Calculated properties

When the (1 0 0) facet of V₈W [I4/mmm, no. 139] (slab thickness = 8.9 Å) is calculated with HSE06, the average DOS within approximately ±0.2 eV of the Fermi level is 0.761 states/eV per atom.

We ran PBEsol on Y4RuSe3 [Cmmm] and found that its average volume per atom is 23 Å^3/atom.

When molybdenum-site iron in V₃Mo₃Sb₂ [R32, no. 155] (on 1 of 12 sublattice sites) is calculated with r2SCAN (remark: doubtful), the lattice constant a is 7.057 angstrom, the cell parameter along the c axis is 8.630 angstrom, the average bond length at the dopant site (14 nearest neighbors) is 2.894 angstrom and the change in cell volume per atom is -0.343 %.

When Al substituting for Si in Ba2SiS4 [Ama2] (1 in 4) is calculated with r2SCAN+D3(BJ), the ΔE_sub is 0.9 eV.

When a neutral Cu-on-In antisite in La3Rh2CuIn3 [P31m] (27-atom cell) is calculated with HSE06, the average DOS within approximately ±0.4 eV of the Fermi level is 0.526 states/eV per atom.

When the (1 0 0) facet of KLiZnTe₂ [C2/m, no. 12] (slab thickness = 12.0 Å) is calculated with SCAN+rVV10, the ionization potential (IP) is 4.4 eV.

When Br substituting for S (next to 2 Sn and 1 Zr) in a sheet of ZrSnS2Te2 (1 in 12) is calculated with HSE06, the ΔE_sub is -0.6 eV.

When the (110) surface of MnRhSb [F-43m] (8.5 Å film) is calculated with r2SCAN, the surface energy γ is 1.2 J/m^2.